First-principles data

Ti5V3C4 (space group Cm), neutral Ti vacancy (site 4 of 5), 36-atom cell; DFT-PBEsol; density of states within about 0.4 eV of the Fermi level 0.745 states/eV per atom
InGa4BAs6 (space group P-4m2, #115), Pb atom occupying an In lattice site (Pb(In)), 1 of 4 replaced; DFT-HSE06; substitution energy 1.78 eV
TiSe (titanium monoselenide) (space group P-6m2, #187), (11-20) facet, thickness t = 10.1 Å; DFT-r2SCAN; density of states within about 0.2 eV of the Fermi level 0.515 states/eV per atom
ordered In0.125Al0.875As0.875Sb0.125 (space group Cm, #8), neutral vacant As site (Va(As)) (site 7 of 7), 48-atom supercell, referenced to the pure elements; PET-OMat-S (machine-learned potential); defect formation energy 3.69 eV
Ta2V3Co (space group R-3m, #166), Ti atom occupying a vanadium lattice site (Ti(V)), 1 of 12 replaced; DFT-PBEsol; substitution energy 0.18 eV
Fe4CoPtNi2 (space group Pmm2, #25); PBEsol+DMFT; largest lasting moment of a d shell in the paramagnet 2.455 μB; largest instantaneous moment of a d shell 2.721 μB
Nb2V2CN3(11-20) surface (space group P3m1, #156), thickness t = 7.2 Å; DFT-r2SCAN (remark: doubtful); mean distance to the nearest neighbour 2.033 Å; distance between the film's outermost nuclei 5.934 Å; shortest distance between two atoms 1.937 Å
LiAlP2S6, Te atom occupying a P lattice site (Te(P)) in a sheet, 1 of 8 replaced; optB88-vdW (remark: doubtful: it includes the strain energy of another functional's geometry); substitution energy 3.25 eV
HgAsP (space group P3m1, #156); PET-MAD-S 1.6 (machine-learned potential); shear modulus (Hill average) 8.89 GPa; Young's modulus (Hill average) 23.65 GPa; elastic constant C11 76.62 GPa; elastic constant C12 23.77 GPa; elastic constant C13 14.70 GPa; elastic constant C33 15.88 GPa
Cd4Zn2STe5 (space group Cm, #8), P atom occupying a Te lattice site (P(Te)) (site 1 of 5), 1 of 15 replaced; DFT-HSE06; calculated widest gap near the Fermi level 1.412 eV; calculated gap between filled and empty levels 0.000 eV
MgAuIn (space group F-43m), (110) surface, 11.4 Å film; r2SCAN+SOC; calculated band gap 0.00 eV
CsHg2InTe4 (space group I222, #23), neutral vacant Cs site (Va(Cs)), supercell size: 32 atoms; DFT-r2SCAN; mean outward shift of the defect site's first shell of neighbours -0.025 Å; largest shift of a host atom 0.055 Å
cubic titanium trialuminide; PBEsol+SOC; density of states within about 0.4 eV of the Fermi level 0.558 states/eV per atom
Ni3Ti-type TiPt3, Rh atom occupying a Ti lattice site (Rh(Ti)) (site 2 of 2), 1 of 12 replaced; r2SCAN+rVV10; density of states within about 0.4 eV of the Fermi level 0.586 states/eV per atom; spin polarisation near the Fermi level -12.75 %; net spin moment of the cell 2.603 μB; largest spin moment on one atom 1.187 μB
Sn6Ge5Si (space group P3m1, #156), neutral vacant Ge site (Va(Ge)) (site 2 of 5), 36-atom supercell, referenced to the pure elements; DFT-PBEsol; defect formation energy 0.02 eV
YRh4B4 (space group P4_2/nmc, #137), Al atom occupying a B lattice site (Al(B)), 1 of 16 replaced; MS-B86bl (remark: doubtful: it includes the strain energy of another functional's geometry); substitution energy -0.23 eV
KIrSe2 (space group R-3m, #166); LAK (remark: doubtful); hole mass (harmonic mean over directions) 0.866 m_e
Fe2Co5Si(100) surface (space group Pbam, #55), thickness t = 12.0 Å; DFT-r2SCAN; mean distance to the nearest neighbour 2.353 Å; distance between the film's outermost nuclei 11.35 Å; shortest distance between two atoms 2.281 Å
Li5CuO4 (space group C2/m, #12); DFT-PBEsol; lowest optical phonon at the zone centre (negative if imaginary) 244.2 cm⁻¹
FeIrO4 (space group I4_1md, #109), Co atom occupying a Fe lattice site (Co(Fe)), 1 of 4 replaced; DFT-PBEsol; substitution energy 0.76 eV
Zr5Ge3 (space group Fmmm, #69), neutral interstitial H atom (H(i)), supercell size: 32 atoms; optPBE-vdW; density of states within about 0.4 eV of the Fermi level 0.882 states/eV per atom
ZrTaIr2 (space group P4/mmm), Co substituting for Ir, 1 in 16; DFT-HSE06; density of states within about 0.4 eV of the Fermi level 0.477 states/eV per atom
LaY2In3Te6 (space group C2/m); AM05; calculated widest gap near the Fermi level 0.209 eV; calculated gap between filled and empty levels 0.209 eV
Ga8N7P (space group Cm, #8), neutral vacant Ga site (Va(Ga)) (site 5 of 6), supercell size: 32 atoms; DFT-r2SCAN; mean outward shift of the defect site's first shell of neighbours 0.346 Å; largest shift of a host atom 0.572 Å